| compound | space group | system | functional | result |
|---|---|---|---|---|
| barium calcium tungstate(001) surface | I4/m | terminated by O over 2 Ba and, on the other side, terminated by CaWO4 over O | DFT-r2SCAN | averaged surface energy E_surf 1.07 J m⁻²; filled surface-state position with respect to the VB maximum 1.02 eV; mean surface stress (f_xx + f_yy)/2 (tension positive) 1.4 N/m |
| Cu2SrBaO4(100) surface | Amm2 | terminated by SrCuO2 over BaCuO2 and, on the other side, terminated by BaCuO2 over SrCuO2 | DFT-r2SCAN | averaged surface energy E_surf 0.87 J m⁻²; bulk CBM minus lowest unoccupied surface-state energy 0.30 eV; mean surface stress (f_xx + f_yy)/2 (tension positive) 1.6 N/m |